Calculated properties

vanadium molybdenum silicide (VMo4Si3) (I4/mcm), (101) slab, 6.4 Å slab by r2SCAN → density of electronic states g(E) within roughly 0.2 eV on either side of the Fermi level 0.743 states/eV per atom
Nb3Cr intermetallic (Fm-3m), (110) slab, 4.5 Å slab by LDA → density of electronic states g(E) within roughly 0.2 eV on either side of the Fermi level 1.566 states/eV per atom